At the r²SCAN level, the barium hafnium vanadium oxide BaHfV₂O₈ (No. 164) shows a lowest zone-center optical phonon frequency (negative if imaginary) of 23.99 1/cm.